Calculated properties

compound  space group  functional  remark  result
Sb(BF4)F4  P21/c  r2SCAN+rVV10  -  calculated density 3.45 g/cm3; energy above the convex hull of competing phases 31 meV/atom; crystal binding energy relative to isolated atoms 4.26 eV atom⁻¹
Bi16O40S7Sn(110) surface  P1  r2SCAN  perhaps lowered by a distortion  γ_surf 0.49 J m⁻²
Ca7Ge3O2(010) surface  Cmmm  RPBE  on (010), N next to Ca, H to Ca and Ge  dissociative adsorption barrier of gas-phase NH3 (RPBE) 0.46 eV; RPBE energy barrier for NH3 dissociation from the molecularly adsorbed state 1.05 eV; NH3 dissociation TS energy (RPBE) 0.455 eV
GdNiZn  P-62m  r2SCAN  -  ΔH_f -0.38 eV atom⁻¹